Relaxed structures from a DFT study of these cases:
- interstitial P in NbAl3 (I4/mmm)
- a neutral Al vacancy in NbAl3 (I4/mmm); the lowest of the inequivalent Al sites
- P trapped at a vacancy of Al in NbAl3 (I4/mmm); the lowest of the inequivalent Al sites
- a neutral Nb vacancy in NbAl3 (I4/mmm)
- P trapped at a vacancy of Nb in NbAl3 (I4/mmm)
- P migration by the interstitial mechanism in NbAl3 (I4/mmm)

They can include metastable forms, forms that only their symmetry keeps from distorting, and reference structures, such as a clean host or a free molecule. Many lattices were held, and may come from another functional. Learned potentials proposed many of the starting structures, and made any amorphous part.

A supercell (81 Al, 27 Nb and 1 P atoms), relaxed in r2SCAN:
109
Lattice="0 -11.5035 0 -11.5035 0 0 5.7518 -5.7518 -12.8684" pbc="T T T"
Nb -1.923 -17.244 -12.856
Al 3.838 -15.339 -12.861
Nb -1.923 -13.433 -12.856
Al -3.822 -11.499 -12.855
Al -3.823 -7.676 -12.855
Nb 1.903 -17.233 -12.843
Al -3.839 -15.338 -12.846
Al -0.009 -15.338 -12.827
Nb 1.902 -13.444 -12.844
Al -0.028 -11.529 -12.831
Nb 1.83 -9.587 -12.788
Al -0.028 -7.644 -12.832
Al -5.75 -15.338 -10.724
Al -1.921 -15.338 -10.712
Al 1.924 -15.339 -10.715
Al -3.831 -13.417 -10.722
Al -0.003 -13.429 -10.707
Al 3.839 -13.413 -10.726
Al -5.752 -11.495 -10.732
Al -1.918 -11.507 -10.713
Al 1.913 -11.512 -10.702
Al -3.817 -9.586 -10.732
Al -0.015 -9.587 -10.698
Al 3.837 -9.587 -10.731
Al -5.751 -7.679 -10.732
Al -1.918 -7.666 -10.713
Al 1.913 -7.66 -10.701
Al -3.832 -5.756 -10.722
Al 3.839 -5.76 -10.726
Al -0.002 -5.745 -10.707
Nb -7.644 -15.338 -8.599
Al -5.742 -13.411 -8.6
Al -1.909 -13.42 -8.592
Al 1.939 -13.415 -8.6
Nb -7.654 -11.495 -8.589
Nb -3.82 -11.505 -8.574
Nb 0.002 -11.507 -8.565
Al -5.736 -9.586 -8.592
Al -1.911 -9.586 -8.577
Al 1.922 -9.587 -8.582
Nb -7.654 -7.678 -8.589
Nb -3.821 -7.669 -8.575
Nb 0.002 -7.666 -8.565
Al -5.741 -5.762 -8.601
Al -1.909 -5.753 -8.591
Al 1.939 -5.758 -8.599
Nb -3.824 -3.834 -8.565
Nb 0.014 -3.835 -8.558
Al -3.835 -13.393 -6.456
Al 0.044 -13.388 -6.468
Al -7.649 -9.586 -6.451
Al -3.835 -5.78 -6.455
Al 0.044 -5.785 -6.469
Al -5.786 -3.835 -6.478
Al -1.896 -3.835 -6.469
Al 2.028 -3.835 -6.501
Al -7.64 -13.39 -6.447
Al -5.737 -11.49 -6.444
Al -1.897 -11.506 -6.424
Al 1.943 -11.486 -6.444
Al -3.815 -9.587 -6.434
Al 0.012 -9.586 -6.43
Al -5.737 -7.683 -6.444
Al -1.898 -7.666 -6.423
Al 1.944 -7.686 -6.445
Al -7.641 -5.783 -6.448
Al 0.17 -3.835 -4.674
Al -3.906 -3.835 -4.591
Nb -9.515 -13.388 -4.317
Nb -5.746 -13.4 -4.296
Al -7.643 -11.486 -4.336
Al -3.814 -11.5 -4.318
Al 0.024 -11.509 -4.323
Nb -9.568 -9.586 -4.296
Nb -5.734 -9.586 -4.294
Nb -1.897 -9.587 -4.282
Al -7.643 -7.686 -4.335
Al -3.813 -7.672 -4.321
Al 0.023 -7.664 -4.321
Nb -9.515 -5.784 -4.316
Nb -5.746 -5.773 -4.296
Al -7.635 -3.834 -4.302
Nb -1.894 -5.667 -4.204
Nb -1.894 -2.003 -4.202
P -0.737 -3.833 -2.543
Al -9.504 -11.449 -2.154
Al 0.019 -9.587 -2.153
Al -9.505 -7.723 -2.154
Al -9.527 -3.834 -2.192
Al -5.729 -3.835 -2.151
Al -2.856 -3.837 -2.208
Al -1.909 -11.487 -2.126
Al -5.811 -11.435 -2.14
Al -7.667 -9.586 -2.143
Al -3.833 -9.586 -2.144
Al -5.812 -7.739 -2.139
Al -1.909 -7.686 -2.126
Al -3.971 -5.984 -2.112
Al 0.143 -5.954 -2.137
Al -7.644 -5.758 -2.143
Al -7.644 -1.912 -2.143
Al -3.969 -1.687 -2.112
Al 0.146 -1.713 -2.138
Nb -0.001 -3.835 -0.053
Nb -0.004 -7.662 -0.001
Al -1.966 -5.742 -0.005
Nb -7.656 -3.835 0
Al -1.966 -1.927 -0.003
Nb -0.004 -0.008 -0.002

A supercell (81 Al, 27 Nb and 1 P atoms), relaxed in r2SCAN:
109
Lattice="0 -11.5035 0 -11.5035 0 0 5.7518 -5.7518 -12.8684" pbc="T T T"
Nb -5.437 -9.582 -12.866
Al 3.831 -11.806 -12.826
Al 3.837 -7.368 -12.823
Al -5.736 -15.338 -10.715
Al -1.917 -15.338 -10.704
Al 1.902 -15.338 -10.715
Al -3.816 -13.444 -10.706
Al -0.017 -13.444 -10.706
Al 3.834 -13.447 -10.695
Al -5.685 -11.524 -10.718
Al -1.917 -11.529 -10.701
Al 1.85 -11.524 -10.718
Al -3.773 -9.586 -10.682
Al -0.06 -9.586 -10.683
Al -5.682 -7.648 -10.718
Al -1.917 -7.644 -10.701
Al 1.85 -7.649 -10.718
Al -3.816 -5.728 -10.706
Al -0.018 -5.729 -10.706
Al 3.835 -5.725 -10.694
Al 3.836 -9.585 -10.523
Nb 3.835 -15.338 -8.582
Al -5.745 -13.422 -8.572
Al -1.916 -13.43 -8.557
Al 1.911 -13.422 -8.572
Nb -3.823 -11.517 -8.561
Nb -0.01 -11.516 -8.561
Nb 3.835 -11.494 -8.608
Al -1.917 -9.586 -8.558
Nb -3.823 -7.656 -8.561
Nb -0.011 -7.656 -8.561
Nb 3.835 -7.678 -8.608
Al -5.745 -5.75 -8.573
Al 1.911 -5.75 -8.572
Al -1.917 -5.742 -8.556
Nb -3.832 -3.834 -8.56
Nb -0.002 -3.835 -8.56
Al -5.716 -9.586 -8.54
Al 1.882 -9.586 -8.54
Al -7.669 -13.416 -6.441
Al -3.839 -13.42 -6.433
Al 0.005 -13.419 -6.433
Al -5.748 -11.503 -6.437
Al -1.917 -11.506 -6.427
Al 1.914 -11.503 -6.437
Al -7.669 -9.586 -6.44
Al -3.828 -9.586 -6.424
Al -0.006 -9.586 -6.424
Al -5.748 -7.67 -6.437
Al -1.917 -7.667 -6.427
Al 1.914 -7.67 -6.436
Al -7.668 -5.756 -6.441
Al -3.839 -5.753 -6.433
Al 0.005 -5.753 -6.433
Al -5.758 -3.835 -6.445
Al -1.917 -3.834 -6.432
Al 1.924 -3.835 -6.445
Nb -9.574 -13.407 -4.309
Nb -5.764 -13.407 -4.309
Al -7.669 -11.493 -4.313
Al -3.841 -11.501 -4.293
Al 0.007 -11.501 -4.293
Nb -5.754 -9.586 -4.309
Nb -1.917 -9.587 -4.284
Nb 1.92 -9.586 -4.308
Al -7.669 -7.679 -4.312
Al -3.841 -7.672 -4.294
Al 0.007 -7.671 -4.293
Nb -9.574 -5.765 -4.308
Nb -5.763 -5.766 -4.309
Nb -1.917 -5.745 -4.266
Al -7.669 -3.834 -4.31
Al -3.873 -3.835 -4.338
Al 0.038 -3.834 -4.337
Nb -1.917 -1.924 -4.267
Al -1.919 -3.834 -2.386
Al -9.569 -11.48 -2.163
Al -5.769 -11.481 -2.164
Al -1.917 -11.493 -2.16
Al -7.669 -9.586 -2.165
Al -3.843 -9.587 -2.154
Al 0.009 -9.587 -2.153
Al -9.57 -7.692 -2.163
Al -5.768 -7.693 -2.163
Al -1.917 -7.68 -2.161
Al -7.669 -5.777 -2.168
Al -9.528 -3.834 -2.186
Al -5.809 -3.835 -2.186
Al -7.669 -1.893 -2.169
Al -3.897 -5.773 -2.149
Al 0.062 -5.771 -2.148
Al -3.897 -1.897 -2.149
Al 0.063 -1.897 -2.148
Nb -11.456 -11.458 0.001
Nb -7.669 -11.462 -0.001
Nb -3.881 -11.46 0
Al -9.563 -9.586 0
Al -5.774 -9.587 -0.001
Al -1.917 -9.587 -0.001
Nb -11.457 -7.713 0.001
Nb -7.668 -7.71 -0.001
Nb -3.882 -7.716 0
Al -9.506 -5.819 -0.002
Al -5.832 -5.819 -0.002
Nb -7.668 -3.835 -0.001
Nb -4.146 -3.833 0.001
P -1.915 -3.836 -0.034
Al -9.503 -1.848 -0.002
Al -5.833 -1.849 -0.002

A supercell (81 Al, 27 Nb and 1 P atoms), relaxed in r2SCAN:
109
Lattice="0 -11.5035 0 -11.5035 0 0 5.7518 -5.7518 -12.8684" pbc="T T T"
Nb -5.738 -13.415 -12.857
Nb 1.904 -13.414 -12.857
Nb -5.738 -9.592 -12.857
Nb 1.905 -9.591 -12.857
Nb -5.513 -5.755 -12.765
Nb 1.678 -5.749 -12.764
Al 3.834 -15.243 -12.508
Al 3.836 -7.762 -12.51
Al -5.687 -15.343 -10.681
Al -1.917 -15.316 -10.709
Al 1.853 -15.343 -10.68
Al -3.825 -13.405 -10.716
Al -0.009 -13.405 -10.716
Al 3.835 -13.37 -10.663
Al -5.734 -11.503 -10.72
Al -1.917 -11.504 -10.719
Al 1.9 -11.504 -10.72
Al -3.825 -9.602 -10.716
Al -0.008 -9.601 -10.716
Al 3.835 -9.636 -10.664
Al -5.687 -7.664 -10.681
Al -1.917 -7.691 -10.709
Al 1.853 -7.663 -10.681
Al -3.772 -5.752 -10.679
Al -0.062 -5.752 -10.679
Al 3.835 -5.752 -10.646
Al -5.75 -13.423 -8.57
Al -1.917 -13.416 -8.579
Al 1.916 -13.423 -8.57
Nb -7.669 -11.503 -8.573
Nb -3.837 -11.504 -8.577
Nb 0.003 -11.503 -8.577
Al -5.75 -9.584 -8.57
Al -1.917 -9.591 -8.579
Al 1.916 -9.584 -8.57
Nb -7.669 -7.665 -8.572
Nb -3.826 -7.677 -8.562
Nb -0.007 -7.677 -8.562
Al -1.917 -5.752 -8.562
Nb -7.668 -3.839 -8.572
Nb -3.827 -3.827 -8.562
Nb -0.007 -3.826 -8.562
Al -5.74 -5.752 -8.545
Al 1.906 -5.752 -8.545
Al -3.849 -13.437 -6.461
Al 0.015 -13.437 -6.461
Al -5.779 -11.503 -6.457
Al -1.917 -11.504 -6.491
Al 1.946 -11.503 -6.458
Al -3.849 -9.57 -6.46
Al 0.015 -9.57 -6.461
Al -7.668 -13.437 -6.432
Al -7.668 -9.57 -6.432
Al -5.755 -7.664 -6.431
Al -1.917 -7.653 -6.443
Al 1.922 -7.664 -6.431
Al -7.668 -5.752 -6.431
Al -3.836 -5.752 -6.423
Al 0.002 -5.752 -6.422
Al -1.917 -3.85 -6.443
Al -5.755 -3.84 -6.431
Al 1.922 -3.84 -6.431
Al 0.076 -11.504 -4.451
Al -3.909 -11.503 -4.449
Nb -1.917 -9.54 -4.362
Nb -1.917 -1.963 -4.362
Al -7.669 -11.504 -4.288
Nb -9.57 -9.571 -4.31
Nb -5.768 -9.571 -4.309
Al -7.669 -7.66 -4.296
Al -3.849 -7.654 -4.28
Al 0.015 -7.654 -4.28
Nb -9.582 -5.752 -4.292
Nb -5.756 -5.751 -4.292
Nb -1.917 -5.752 -4.28
Al -7.669 -3.843 -4.296
Al -3.849 -3.849 -4.28
Al 0.015 -3.849 -4.281
Nb -9.569 -1.932 -4.31
Nb -5.767 -1.932 -4.309
Al -1.914 -11.504 -2.821
Al -9.58 -11.504 -2.164
Al -5.758 -11.503 -2.164
Al -7.669 -9.581 -2.16
Al -3.856 -9.593 -2.154
Al 0.023 -9.593 -2.154
Al -9.584 -7.659 -2.154
Al -5.753 -7.659 -2.154
Al -7.669 -5.752 -2.151
Al -9.584 -3.845 -2.154
Al -5.753 -3.844 -2.154
Al -7.669 -1.922 -2.16
Al -3.857 -1.91 -2.154
Al 0.023 -1.911 -2.154
Al -1.917 -7.707 -2.122
Al -3.819 -5.751 -2.141
Al -0.015 -5.752 -2.142
Al -1.917 -3.797 -2.122
P -1.918 -11.502 -0.712
Nb -7.669 -11.503 -0.003
Al -9.524 -9.53 -0.011
Al -5.815 -9.529 -0.012
Nb -7.669 -7.636 0.001
Al -9.592 -5.752 -0.003
Al -5.746 -5.751 -0.003
Al -1.917 -5.752 -0.002
Nb -7.668 -3.867 0.001
Al -9.522 -1.974 -0.012
Al -5.813 -1.974 -0.011

A supercell (81 Al, 27 Nb and 1 P atoms), relaxed in r2SCAN:
109
Lattice="0 -11.5035 0 -11.5035 0 0 5.7518 -5.7518 -12.8684" pbc="T T T"
Nb 2.012 -9.492 -12.846
Nb 5.661 -9.494 -12.846
Nb 2.011 -5.843 -12.845
Nb 5.66 -5.846 -12.846
Al 3.835 -7.669 -11.58
Al -5.707 -15.3 -10.719
Al -1.917 -15.319 -10.735
Al 1.874 -15.301 -10.718
Al -3.816 -13.42 -10.735
Al -0.018 -13.42 -10.735
Al 3.835 -13.42 -10.726
Al -5.707 -11.54 -10.718
Al -1.917 -11.521 -10.735
Al 1.873 -11.54 -10.719
Al -3.798 -9.63 -10.717
Al -0.037 -9.63 -10.719
Al -1.917 -7.669 -10.726
Al -3.797 -5.707 -10.719
Al -0.037 -5.708 -10.718
Al 3.835 -9.839 -10.582
Al -5.498 -7.668 -10.582
Al 1.664 -7.669 -10.582
Al 3.835 -5.497 -10.583
Nb -7.669 -15.315 -8.55
Nb -3.827 -15.331 -8.582
Nb -0.006 -15.331 -8.582
Al -5.74 -13.421 -8.557
Al -1.917 -13.421 -8.58
Al 1.906 -13.42 -8.557
Nb -7.668 -11.526 -8.55
Nb -3.828 -11.509 -8.582
Nb -0.007 -11.51 -8.582
Al -1.917 -9.598 -8.557
Nb -3.811 -7.669 -8.55
Nb -0.023 -7.668 -8.55
Nb 3.835 -7.669 -8.605
Al -1.917 -5.74 -8.557
Al -5.737 -9.6 -8.518
Al 1.903 -9.601 -8.518
Al -5.737 -5.737 -8.518
Al 1.903 -5.737 -8.518
Al -3.831 -13.421 -6.453
Al -0.003 -13.42 -6.453
Al -1.917 -11.506 -6.452
Al -1.917 -3.831 -6.453
Al -7.669 -13.42 -6.418
Al -5.748 -11.506 -6.428
Al 1.914 -11.506 -6.428
Al -7.668 -9.585 -6.42
Al -3.832 -9.589 -6.428
Al -0.002 -9.589 -6.428
Al -5.753 -7.669 -6.42
Al -1.917 -7.669 -6.418
Al 1.919 -7.668 -6.42
Al -7.669 -5.753 -6.42
Al -3.832 -5.748 -6.428
Al -0.002 -5.748 -6.428
Al -5.748 -3.832 -6.428
Al 1.914 -3.832 -6.428
Nb -1.917 -13.42 -4.36
Nb -9.573 -13.421 -4.301
Nb -5.764 -13.42 -4.301
Al -7.669 -11.497 -4.289
Al -3.838 -11.499 -4.332
Al 0.004 -11.5 -4.332
Nb -9.587 -9.586 -4.28
Nb -5.75 -9.587 -4.281
Nb -1.917 -9.573 -4.301
Al -7.669 -7.669 -4.273
Al -3.84 -7.669 -4.289
Al 0.006 -7.669 -4.289
Nb -9.588 -5.75 -4.281
Nb -5.751 -5.751 -4.28
Nb -1.917 -5.764 -4.301
Al -7.669 -3.84 -4.289
Al -3.838 -3.838 -4.333
Al 0.004 -3.838 -4.332
Al -1.917 -11.414 -2.27
Al -1.916 -3.924 -2.271
Al -3.924 -1.917 -2.271
Al 0.09 -1.917 -2.27
Al -9.579 -11.494 -2.147
Al -5.759 -11.494 -2.146
Al -7.669 -9.583 -2.135
Al -3.843 -9.579 -2.146
Al 0.009 -9.578 -2.146
Al -9.583 -7.669 -2.135
Al -5.754 -7.668 -2.135
Al -1.917 -7.668 -2.144
Al -7.669 -5.754 -2.135
Al -3.843 -5.758 -2.146
Al 0.01 -5.758 -2.147
Al -9.579 -3.843 -2.147
Al -5.759 -3.843 -2.146
Al -7.669 -1.917 -2.144
P -1.917 -1.917 -0.932
Al -9.604 -9.603 -0.015
Al -5.734 -9.603 -0.016
Al -1.916 -9.585 -0.022
Nb -7.669 -7.668 -0.005
Nb -3.831 -7.669 -0.001
Nb -0.002 -7.665 -0.001
Al -1.916 -5.751 -0.022
Al -9.603 -5.733 -0.016
Al -5.734 -5.733 -0.015
Nb -7.67 -3.831 -0.001
Al -9.586 -1.917 -0.022
Al -5.752 -1.917 -0.022
Nb -7.669 -0.002 -0.001

A supercell (80 Al, 27 Nb and 1 P atoms), relaxed in r2SCAN:
108
Lattice="0 -11.5035 0 -11.5035 0 0 5.7518 -5.7518 -12.8684" pbc="T T T"
Nb -1.924 -13.421 -12.867
Nb 1.923 -13.421 -12.867
Nb 5.751 -13.421 -12.866
Al 0 -7.669 -12.867
Al -3.791 -7.67 -12.763
Al 3.791 -7.669 -12.763
Al -5.752 -15.333 -10.721
Al -1.917 -15.335 -10.728
Al 1.916 -15.336 -10.728
Al -3.834 -13.421 -10.729
Al 0 -13.421 -10.726
Al 3.833 -13.421 -10.729
Al -5.752 -11.509 -10.72
Al -1.917 -11.506 -10.728
Al 1.916 -11.507 -10.728
Al -3.835 -9.597 -10.719
Al 0 -9.594 -10.726
Al 3.833 -9.597 -10.719
Al -5.752 -7.669 -10.71
Al -1.906 -7.669 -10.714
Al 1.905 -7.669 -10.714
Al -3.834 -5.741 -10.719
Al 0 -5.744 -10.726
Al 3.834 -5.741 -10.719
Al -5.752 -13.421 -8.578
Al -1.921 -13.421 -8.59
Al 1.92 -13.421 -8.59
Nb -3.835 -11.504 -8.578
Nb -0.001 -11.507 -8.571
Nb 3.834 -11.504 -8.578
Al -5.752 -9.59 -8.566
Al -1.918 -9.587 -8.578
Al 1.918 -9.587 -8.578
Nb -3.838 -7.669 -8.585
Nb 0 -7.669 -8.578
Nb 3.837 -7.669 -8.585
Al -1.919 -5.751 -8.578
Al 1.918 -5.751 -8.578
Al -5.752 -5.749 -8.567
Nb -3.835 -3.835 -8.578
Nb 0 -3.832 -8.571
Nb 3.834 -3.835 -8.578
Al -7.664 -13.421 -6.436
Al -3.84 -13.421 -6.436
Al 0 -13.421 -6.446
Al -5.752 -11.503 -6.428
Al -1.928 -11.504 -6.437
Al 1.927 -11.503 -6.437
Al -7.667 -9.586 -6.428
Al -3.837 -9.586 -6.428
Al -0.001 -9.575 -6.442
Al -5.752 -7.669 -6.43
Al -1.925 -7.669 -6.431
Al 1.925 -7.669 -6.431
Al -7.667 -5.753 -6.428
Al -3.838 -5.752 -6.428
Al 0 -5.764 -6.442
Al -5.752 -3.836 -6.428
Al -1.928 -3.835 -6.437
Al 1.928 -3.835 -6.438
Al 0 -11.461 -4.393
Al -0.001 -3.879 -4.394
Al -7.68 -11.515 -4.286
Al -3.824 -11.514 -4.286
Nb -9.586 -9.589 -4.283
Nb -5.752 -9.593 -4.29
Nb -1.918 -9.589 -4.283
Al -7.666 -7.669 -4.285
Al -3.839 -7.669 -4.285
Al 0 -7.669 -4.289
Nb -9.587 -5.749 -4.283
Nb -5.752 -5.746 -4.29
Nb -1.918 -5.749 -4.283
Al -7.68 -3.825 -4.287
Al -3.824 -3.824 -4.286
Nb -5.752 -1.917 -4.29
Nb -1.858 -1.918 -4.231
Nb 1.857 -1.918 -4.231
Al -9.59 -11.507 -2.144
Al -5.752 -11.502 -2.149
Al -1.914 -11.507 -2.144
Al -7.668 -9.585 -2.144
Al -3.837 -9.585 -2.144
Al 0 -9.582 -2.15
Al -9.584 -7.669 -2.138
Al -5.752 -7.669 -2.144
Al -1.92 -7.669 -2.138
Al -7.668 -5.754 -2.144
Al -3.837 -5.754 -2.144
Al 0 -5.756 -2.149
Al -9.59 -3.831 -2.144
Al -5.752 -3.837 -2.149
Al -1.914 -3.831 -2.144
Al -7.665 -1.918 -2.138
Al -3.84 -1.918 -2.138
P 0 -1.918 -2.144
Nb 0 -3.774 -0.057
Nb 0 -0.061 -0.057
Nb -7.672 -11.503 -0.005
Nb -3.833 -11.503 -0.005
Al -9.597 -9.597 -0.002
Al -5.752 -9.582 -0.003
Al -1.907 -9.597 -0.002
Al -5.752 -5.756 -0.003
Al -9.597 -5.741 -0.002
Al -1.907 -5.741 -0.002
Nb -7.672 -3.835 -0.005
Nb -3.832 -3.835 -0.005

A supercell (80 Al, 27 Nb and 1 P atoms), relaxed in r2SCAN:
108
Lattice="0 -11.5035 0 -11.5035 0 0 5.7518 -5.7518 -12.8684" pbc="T T T"
Al -5.757 -15.345 -10.72
Al -1.917 -15.341 -10.731
Al 1.923 -15.344 -10.72
Al -3.838 -13.421 -10.731
Al 0.004 -13.421 -10.731
Al 3.835 -13.421 -10.723
Al -5.757 -11.498 -10.72
Al -1.917 -11.501 -10.731
Al 1.923 -11.498 -10.72
Al -3.841 -9.581 -10.72
Al 0.007 -9.581 -10.72
Al 3.835 -9.58 -10.67
Al -5.758 -7.669 -10.67
Al -1.917 -7.669 -10.723
Al 1.924 -7.669 -10.67
Al -3.841 -5.758 -10.72
Al 0.007 -5.758 -10.72
Al 3.835 -5.758 -10.67
Nb -3.837 -15.341 -8.588
Al -5.752 -13.421 -8.575
Al -1.917 -13.421 -8.592
Al 1.918 -13.421 -8.575
Nb -7.669 -11.504 -8.575
Nb -3.837 -11.501 -8.588
Nb 0.003 -11.501 -8.588
Al -1.917 -9.586 -8.575
Nb -7.669 -7.669 -8.556
Nb -3.834 -7.669 -8.576
Nb 0 -7.669 -8.576
Al -1.917 -5.752 -8.576
Nb -7.669 -3.834 -8.575
Nb 0.003 -3.838 -8.588
Al -5.75 -9.588 -8.549
Al 1.916 -9.588 -8.549
Al -5.751 -5.751 -8.549
Al 1.917 -5.751 -8.549
Al -7.669 -13.421 -6.433
Al -3.835 -13.421 -6.448
Al 0.001 -13.421 -6.448
Al -5.753 -11.505 -6.433
Al -1.917 -11.503 -6.448
Al 1.919 -11.505 -6.433
Al -7.669 -9.587 -6.418
Al -3.833 -9.585 -6.433
Al -0.001 -9.585 -6.433
Al -5.751 -7.669 -6.419
Al -1.917 -7.669 -6.433
Al 1.917 -7.669 -6.418
Al -7.669 -5.752 -6.418
Al -3.833 -5.753 -6.433
Al -0.001 -5.753 -6.433
Al -5.753 -3.834 -6.433
Al -1.917 -3.836 -6.448
Al 1.919 -3.834 -6.433
Nb -1.917 -13.421 -4.311
Al -7.669 -11.504 -4.291
Al -3.835 -11.503 -4.317
Al 0.001 -11.503 -4.317
Nb -9.589 -9.589 -4.278
Nb -5.748 -9.59 -4.278
Nb -1.917 -9.586 -4.291
Al -7.669 -7.669 -4.274
Al -3.834 -7.669 -4.291
Al 0 -7.669 -4.291
Nb -1.917 -5.752 -4.291
Nb -9.589 -5.749 -4.278
Nb -5.749 -5.75 -4.278
Al -7.669 -3.834 -4.291
Al -3.835 -3.836 -4.318
Al 0.002 -3.836 -4.317
Nb -5.752 -1.917 -4.291
Nb 1.918 -1.917 -4.291
Al -1.917 -11.51 -2.196
Al -1.917 -3.828 -2.196
Al -3.828 -1.918 -2.196
Al -0.006 -1.917 -2.196
Al -9.592 -11.509 -2.147
Al -5.745 -11.51 -2.147
Al -7.669 -9.59 -2.136
Al -3.828 -9.593 -2.146
Al -0.005 -9.593 -2.147
Al -9.589 -7.67 -2.136
Al -5.748 -7.669 -2.136
Al -1.917 -7.669 -2.144
Al -7.669 -5.748 -2.136
Al -3.828 -5.746 -2.146
Al -0.005 -5.746 -2.146
Al -9.592 -3.829 -2.146
Al -5.745 -3.829 -2.147
Al -7.669 -1.918 -2.144
Al -9.599 -9.6 0.001
Al -5.738 -9.6 0.001
Al -1.916 -9.588 0.001
Nb -7.669 -7.67 0.001
Nb -3.829 -7.669 0.001
Nb -0.004 -7.669 0.001
Al -1.917 -5.751 0.001
Al -9.599 -5.739 0.001
Al -5.739 -5.739 0.001
Nb -7.669 -3.83 0.001
Nb -3.753 -3.755 0.001
Nb -0.08 -3.754 0.001
Al -9.587 -1.918 0.001
Al -5.75 -1.918 0.001
P -1.917 -1.917 0.001
Nb -3.755 -0.08 0.001
Nb -0.08 -0.081 0.001
Nb -7.668 -0.005 0.001

A supercell (81 Al, 26 Nb and 1 P atoms), relaxed in r2SCAN:
108
Lattice="0 -11.5035 0 -11.5035 0 0 5.7518 -5.7518 -12.8684" pbc="T T T"
P -5.752 -5.753 -11.973
Al -5.751 -15.251 -10.655
Al -1.913 -15.327 -10.748
Al 1.913 -15.328 -10.748
Al -3.823 -13.417 -10.748
Al 0.001 -13.418 -10.733
Al 3.824 -13.417 -10.748
Al -5.751 -11.504 -10.719
Al -1.914 -11.504 -10.733
Al 1.915 -11.504 -10.733
Al -3.823 -9.591 -10.748
Al 0.001 -9.589 -10.733
Al 3.824 -9.591 -10.748
Al -5.752 -7.757 -10.655
Al -1.912 -7.68 -10.748
Al 1.914 -7.68 -10.748
Al -3.746 -5.752 -10.655
Al 0 -5.752 -10.719
Al 3.747 -5.753 -10.655
Nb -3.83 -15.335 -8.577
Nb 0 -15.332 -8.579
Nb 3.831 -15.335 -8.578
Al -1.915 -13.42 -8.583
Al 1.916 -13.42 -8.584
Nb -3.828 -11.504 -8.579
Nb 0 -11.504 -8.584
Nb 3.829 -11.504 -8.579
Al -1.915 -9.588 -8.584
Al 1.916 -9.588 -8.583
Nb -3.831 -7.673 -8.578
Nb 0.001 -7.676 -8.579
Nb 3.831 -7.673 -8.577
Al -5.751 -13.407 -8.545
Al -5.752 -9.601 -8.545
Al -5.751 -5.752 -8.549
Al -1.902 -5.752 -8.546
Al 1.903 -5.752 -8.545
Al -7.672 -13.416 -6.436
Al -3.831 -13.416 -6.436
Al 0 -13.417 -6.438
Al -5.751 -11.504 -6.428
Al -1.913 -11.504 -6.438
Al 1.913 -11.504 -6.438
Al -7.671 -9.592 -6.436
Al -3.83 -9.592 -6.436
Al 0 -9.591 -6.438
Al -5.751 -7.672 -6.429
Al -1.912 -7.673 -6.436
Al 1.913 -7.673 -6.436
Al -7.671 -5.752 -6.429
Al -3.832 -5.752 -6.429
Al 0 -5.752 -6.428
Al -5.751 -3.833 -6.429
Al -1.912 -3.832 -6.436
Al 1.912 -3.832 -6.436
Nb -5.751 -13.424 -4.303
Nb -1.916 -13.42 -4.294
Nb 1.916 -13.42 -4.294
Al -7.668 -11.504 -4.274
Al -3.835 -11.504 -4.274
Nb -5.751 -9.584 -4.303
Nb -1.915 -9.588 -4.294
Nb 1.916 -9.588 -4.294
Al -7.67 -7.671 -4.29
Al -3.832 -7.671 -4.29
Al 0 -7.669 -4.274
Nb -5.751 -5.752 -4.292
Nb -1.919 -5.752 -4.303
Nb 1.92 -5.752 -4.303
Al -7.67 -3.833 -4.29
Al -3.832 -3.833 -4.29
Al 0.001 -3.836 -4.274
Al 0 -11.504 -4.222
Al -9.562 -11.504 -2.162
Al -5.751 -11.504 -2.163
Al -1.94 -11.504 -2.162
Al 0 -9.563 -2.161
Al -5.751 -7.67 -2.152
Al -7.67 -5.752 -2.152
Al -3.833 -5.752 -2.152
Al 0.001 -5.752 -2.163
Al -5.752 -3.834 -2.152
Al 0 -1.941 -2.162
Al -7.666 -9.58 -2.143
Al -3.836 -9.581 -2.143
Al -9.579 -7.668 -2.143
Al -1.923 -7.667 -2.143
Al -9.58 -3.837 -2.143
Al -1.923 -3.837 -2.143
Al -7.667 -1.923 -2.143
Al -3.836 -1.924 -2.143
Nb -7.644 -11.504 -0.015
Nb -3.859 -11.504 -0.015
Al -9.692 -9.693 -0.014
Al -1.81 -9.693 -0.015
Al -5.751 -9.573 -0.009
Nb -7.675 -7.676 -0.01
Nb -3.827 -7.676 -0.01
Nb 0.001 -7.645 -0.015
Al -9.572 -5.752 -0.009
Al -5.751 -5.752 -0.02
Al -1.93 -5.752 -0.009
Nb 0 -3.859 -0.015
Nb -7.675 -3.828 -0.01
Nb -3.827 -3.828 -0.01
Al -5.752 -1.931 -0.009
Al -9.693 -1.811 -0.015
Al -1.81 -1.811 -0.014
